DFT results

compound & symmetry & system & functional & remark & total-energy difference E − E_I-42d [meV per atom] \\
\hline
AISe & R-3m, no. 166 & - & DFT (PBE) & doubtful: it includes the strain energy of another functional's geometry & 100.2 \\
CuInTe2 & P4/mmm & - & PET-MAD-S 1.6 (machine-learned potential) & - & 277.8 \\
cadmium tin diarsenide & P-4m2, no. 115 & - & DFT (PBE) & doubtful: it includes the strain energy of another functional's geometry & 24.54 \\
2H-silver gallate & - & - & DFT (PBEsol) & - & -125.5 \\
4H-stannic sulfide & P6_3mc, no. 186 & - & DFT-LDA & - & -117.7 \\
chalcopyrite silver gallium disulfide & I-42d, no. 122 & starting from the monoclinic Cc structure & PBE+D3 & - & 0.000 \\
CGSe & I4_1/amd, no. 141 & - & MACE-MPA-0 (machine-learned potential) & - & 239.3 \\
LiAgF2 & Pmn2_1, no. 31 & - & DFT (PBE) & - & -4.92 \\